Relaxed structures from a DFT study of B on C's site next to vanadium (V, which isn't a vacancy) on Si's site in SiC (P63mc)

They can include metastable forms and reference structures, such as a clean host or a free molecule. Learned potentials proposed many of the starting structures, and made any amorphous part.

A periodic cell (BC199Si199V, charge -2, net moment 2 μB), relaxed in r2SCAN:
400
Lattice="15.3893 0 0 -7.6947 13.3275 0 0 0 20.1545" pbc="T T T"
Si -0.001 0.001 -0.001
Si 6.156 0.002 -0.002
Si 9.232 0.002 -0.002
Si -1.54 2.667 -0.001
Si 1.538 2.667 -0.001
Si 4.618 2.666 -0.002
Si 10.77 2.666 -0.002
Si -3.078 5.332 0
Si -0.001 5.332 0
Si 3.077 5.332 0
Si 6.156 5.33 -0.002
Si 9.233 5.33 -0.002
Si -4.617 7.996 -0.001
Si -1.539 7.997 0
Si 1.538 7.997 0
Si 4.615 7.996 -0.001
Si -6.156 10.662 -0.001
Si -3.077 10.662 -0.001
Si -0.001 10.662 0
Si 3.076 10.662 -0.001
Si 6.155 10.662 -0.001
C -0.001 0 1.888
C 3.076 0 1.886
C 6.155 0.001 1.888
C 9.233 0.001 1.888
C 12.312 0 1.886
C -1.539 2.666 1.888
C 1.538 2.666 1.887
C 4.617 2.666 1.888
C 7.694 2.666 1.888
C 10.772 2.666 1.888
C -3.078 5.332 1.889
C -0.001 5.332 1.889
C 3.077 5.332 1.889
C 6.156 5.331 1.888
C 9.233 5.331 1.888
C -4.617 7.997 1.888
C -1.539 7.997 1.889
C 1.538 7.997 1.889
C 4.616 7.997 1.888
C 7.694 7.998 1.886
C -6.156 10.662 1.888
C -3.078 10.662 1.888
C -0.001 10.662 1.889
C 3.077 10.662 1.887
C 6.155 10.663 1.888
Si -0.001 1.777 2.52
Si 3.077 1.777 2.518
Si 6.157 1.779 2.524
Si 9.231 1.779 2.524
Si 12.311 1.777 2.518
Si -1.54 4.443 2.521
Si 1.539 4.443 2.521
Si 4.616 4.443 2.521
Si 7.694 4.44 2.524
Si 10.772 4.443 2.521
Si -3.079 7.108 2.521
Si -0.001 7.108 2.522
Si 3.078 7.108 2.521
Si 6.156 7.109 2.518
Si 9.233 7.109 2.518
Si -4.617 9.774 2.52
Si -1.539 9.774 2.521
Si 1.538 9.774 2.521
Si 4.616 9.774 2.52
Si 7.694 9.774 2.52
Si -6.156 12.439 2.52
Si -3.079 12.439 2.518
Si -0.001 12.44 2.521
Si 3.078 12.439 2.518
Si 6.155 12.44 2.52
C -0.001 1.776 4.412
C 3.074 1.775 4.409
C 6.157 1.778 4.417
C 9.232 1.778 4.417
C 12.314 1.775 4.409
C -1.539 4.443 4.415
C 1.538 4.443 4.415
C 4.616 4.443 4.412
C 7.694 4.441 4.417
C 10.772 4.443 4.412
C -3.079 7.109 4.415
C -0.001 7.108 4.416
C 3.078 7.109 4.415
C 6.156 7.112 4.409
C 9.233 7.112 4.409
C -4.618 9.774 4.412
C -1.54 9.774 4.415
C 1.539 9.774 4.415
C 4.617 9.774 4.412
C 7.694 9.775 4.413
C -6.157 12.439 4.413
C -3.082 12.438 4.409
C 0 12.439 4.412
C 3.081 12.438 4.408
C 6.156 12.439 4.413
Si -0.001 0 5.04
Si 3.077 0 5.041
Si 6.151 -0.001 5.039
Si 9.237 -0.001 5.039
Si 12.311 0 5.041
Si -1.539 2.664 5.04
Si 1.538 2.664 5.04
Si 4.613 2.663 5.039
Si 10.775 2.663 5.039
Si -0.001 5.331 5.042
Si 3.079 5.33 5.043
Si 6.156 5.336 5.039
Si 9.232 5.336 5.039
Si 12.309 5.33 5.043
Si -4.619 7.998 5.04
Si -1.54 7.997 5.042
Si 1.539 7.997 5.042
Si 4.618 7.998 5.04
Si 7.694 7.997 5.041
Si -6.156 10.663 5.04
Si -3.08 10.663 5.04
Si -0.001 10.665 5.043
Si 3.079 10.663 5.04
Si 6.155 10.663 5.04
Si 7.694 2.666 5.067
C -0.001 0 6.927
C 3.076 0 6.927
C 12.312 0 6.927
C -1.537 2.664 6.924
C 1.536 2.664 6.924
C 4.604 2.66 6.912
C 10.784 2.66 6.912
C -3.079 5.331 6.928
C -0.001 5.331 6.927
C 3.078 5.331 6.928
C 6.154 5.345 6.912
C 9.234 5.345 6.912
C -4.617 8 6.924
C -1.54 7.997 6.927
C 1.539 7.997 6.927
C 4.616 8 6.924
C 7.694 7.999 6.927
C -6.157 10.663 6.927
C -3.081 10.661 6.924
C -0.001 10.663 6.928
C 3.08 10.661 6.924
C 6.156 10.663 6.927
C -1.55 13.32 6.912
C 1.549 13.32 6.912
C 7.694 2.666 6.963
Si 1.539 0.889 7.56
Si 4.62 0.891 7.561
Si 7.694 0.853 7.569
Si 10.768 0.891 7.561
Si 13.849 0.889 7.56
Si -0.001 3.552 7.56
Si 3.075 3.551 7.564
Si 6.124 3.572 7.569
Si 9.264 3.572 7.569
Si 12.313 3.551 7.565
Si -1.541 6.219 7.561
Si 1.54 6.219 7.561
Si 4.618 6.223 7.565
Si 7.694 6.215 7.561
Si 10.77 6.224 7.564
Si -3.08 8.887 7.56
Si -0.001 8.887 7.561
Si 3.079 8.887 7.56
Si 6.156 8.885 7.56
Si 9.233 8.885 7.56
Si -4.617 11.552 7.56
Si -1.544 11.551 7.564
Si 1.542 11.551 7.564
Si 4.616 11.552 7.56
Si 7.694 11.551 7.56
C 7.694 0.704 9.394
C 5.995 3.647 9.394
C 9.394 3.647 9.394
C 1.536 0.887 9.455
C 4.615 0.888 9.454
C 10.773 0.888 9.454
C 13.853 0.887 9.455
C -0.001 3.555 9.452
C 3.042 3.554 9.454
C 12.347 3.554 9.454
C -1.536 6.222 9.454
C 1.535 6.222 9.454
C 7.694 6.221 9.454
C 4.599 6.251 9.454
C 10.789 6.251 9.454
C -3.078 8.885 9.452
C -0.001 8.881 9.454
C 3.077 8.885 9.452
C 6.155 8.889 9.455
C 9.233 8.889 9.455
C -4.62 11.549 9.455
C -1.558 11.52 9.454
C 1.557 11.52 9.454
C 4.619 11.549 9.455
C 7.694 11.551 9.454
V 7.694 2.666 9.886
Si -0.001 0 10.078
Si 3.082 0.003 10.078
Si 12.306 0.003 10.078
Si -1.53 2.667 10.079
Si 1.529 2.667 10.079
Si 4.599 2.68 10.08
Si 10.79 2.68 10.08
Si -3.078 5.332 10.075
Si -0.001 5.331 10.075
Si 3.076 5.332 10.075
Si 6.135 5.34 10.08
Si 9.254 5.34 10.08
Si -4.612 8.005 10.079
Si -1.54 7.997 10.075
Si 1.539 7.997 10.075
Si 4.611 8.005 10.079
Si 7.694 7.992 10.078
Si -6.156 10.663 10.078
Si -3.082 10.653 10.079
Si -0.001 10.661 10.075
Si 3.081 10.653 10.079
Si 6.155 10.663 10.078
Si -1.536 13.306 10.08
Si 1.535 13.306 10.08
C -0.001 -0.001 11.969
C -1.527 2.663 11.969
C 1.526 2.663 11.969
C 4.574 2.665 11.97
B 7.694 2.666 11.952
C 10.814 2.665 11.97
C -3.075 5.333 11.967
C -0.001 5.332 11.966
C 3.074 5.333 11.967
C 6.135 5.369 11.97
C 9.253 5.369 11.97
C -4.613 8.009 11.97
C -1.539 7.997 11.966
C 1.538 7.997 11.966
C 4.612 8.009 11.97
C 7.694 8.003 11.969
C -6.157 10.663 11.969
C -3.087 10.653 11.97
C -0.001 10.659 11.967
C 3.086 10.653 11.969
C 6.156 10.663 11.969
C -4.623 13.325 11.969
C -1.562 13.292 11.97
C 1.561 13.292 11.97
C 4.621 13.325 11.969
Si -0.001 1.778 12.598
Si 3.068 1.78 12.596
Si 6.141 1.769 12.573
Si 9.247 1.769 12.572
Si 12.32 1.78 12.596
Si -1.54 4.442 12.593
Si 1.539 4.442 12.593
Si 4.623 4.439 12.59
Si 10.765 4.439 12.59
Si 7.694 4.459 12.573
Si -3.08 7.108 12.593
Si -0.001 7.108 12.593
Si 3.079 7.108 12.593
Si 6.148 7.115 12.596
Si 9.24 7.115 12.596
Si -4.617 9.774 12.598
Si -1.54 9.775 12.593
Si 1.539 9.775 12.593
Si 4.616 9.774 12.598
Si 7.694 9.774 12.595
Si -6.156 12.44 12.595
Si -3.081 12.43 12.596
Si -0.001 12.448 12.59
Si 3.079 12.43 12.595
Si 6.155 12.44 12.595
C -0.001 1.776 14.497
C 3.07 1.775 14.496
C 6.133 1.764 14.506
C 9.256 1.764 14.506
C 12.319 1.775 14.496
C -1.539 4.443 14.493
C 1.538 4.443 14.493
C 4.618 4.442 14.494
C 10.77 4.442 14.494
C 7.694 4.469 14.506
C -3.079 7.109 14.493
C -0.001 7.108 14.492
C 3.078 7.109 14.493
C 6.153 7.116 14.496
C 9.235 7.116 14.496
C -4.618 9.774 14.497
C -1.54 9.774 14.493
C 1.539 9.774 14.493
C 4.617 9.774 14.497
C 7.694 9.776 14.495
C -6.158 12.438 14.495
C -3.084 12.434 14.496
C -0.001 12.441 14.494
C 3.083 12.434 14.496
C 6.157 12.438 14.495
Si -0.001 0 15.114
Si 3.077 0 15.113
Si 6.15 0.005 15.112
Si 9.238 0.005 15.112
Si 12.311 0 15.113
Si -1.54 2.665 15.114
Si 1.539 2.665 15.114
Si 4.618 2.66 15.112
Si 7.694 2.666 15.069
Si 10.771 2.66 15.112
Si -0.001 5.33 15.112
Si 3.083 5.328 15.111
Si 6.161 5.333 15.112
Si 9.227 5.333 15.112
Si 12.306 5.328 15.111
Si -4.619 7.997 15.114
Si -1.54 7.997 15.112
Si 1.539 7.997 15.112
Si 4.618 7.997 15.114
Si 7.694 7.997 15.113
Si -6.157 10.663 15.114
Si -3.079 10.663 15.114
Si -0.001 10.668 15.111
Si 3.078 10.663 15.114
Si 6.156 10.663 15.114
C -0.001 0 17.007
C 3.077 0 17.007
C 12.311 0 17.007
C -1.539 2.667 17.008
C 1.538 2.667 17.008
C 4.612 2.668 17.009
C 7.694 2.666 16.991
C 10.776 2.668 17.009
C -3.077 5.332 17.006
C -0.001 5.332 17.005
C 3.076 5.332 17.006
C 6.152 5.334 17.009
C 9.237 5.334 17.009
C -4.616 7.997 17.008
C -1.539 7.997 17.005
C 1.538 7.997 17.005
C 4.615 7.997 17.008
C 7.694 7.997 17.007
C -6.156 10.662 17.007
C -3.078 10.661 17.008
C -0.001 10.661 17.006
C 3.077 10.661 17.008
C 6.155 10.662 17.007
C -1.54 13.324 17.009
C 1.539 13.324 17.009
Si 1.539 0.89 17.634
Si 4.618 0.89 17.633
Si 7.694 0.893 17.627
Si 10.77 0.89 17.633
Si 13.849 0.89 17.634
Si -0.001 3.555 17.634
Si 3.079 3.555 17.635
Si 6.159 3.552 17.627
Si 9.229 3.552 17.627
Si 12.31 3.555 17.635
Si -1.54 6.22 17.633
Si 1.539 6.22 17.633
Si 4.617 6.218 17.635
Si 7.694 6.217 17.633
Si 10.772 6.218 17.635
Si -3.078 8.885 17.634
Si -0.001 8.886 17.633
Si 3.077 8.885 17.634
Si 6.155 8.884 17.634
Si 9.233 8.884 17.634
Si -4.616 11.551 17.634
Si -1.538 11.552 17.635
Si 1.537 11.552 17.635
Si 4.615 11.551 17.634
Si 7.694 11.551 17.634
C 1.538 0.889 19.531
C 4.616 0.889 19.531
C 7.694 0.89 19.529
C 10.772 0.889 19.531
C 13.85 0.889 19.531
C -0.001 3.555 19.531
C 3.076 3.555 19.533
C 6.156 3.554 19.529
C 9.232 3.554 19.529
C 12.312 3.555 19.533
C -1.539 6.22 19.531
C 1.538 6.22 19.531
C 4.615 6.22 19.533
C 7.694 6.22 19.531
C 10.773 6.22 19.533
C -3.078 8.885 19.532
C -0.001 8.885 19.531
C 3.076 8.885 19.531
C 6.155 8.885 19.531
C 9.234 8.885 19.531
C -1.539 11.55 19.533
C 1.538 11.55 19.533
C -4.617 11.55 19.531
C 4.616 11.55 19.531
C 7.694 11.551 19.531
Si 3.078 0.001 20.152
Si 12.31 0.001 20.152
Si 7.694 2.666 20.152
Si 7.694 7.996 20.152
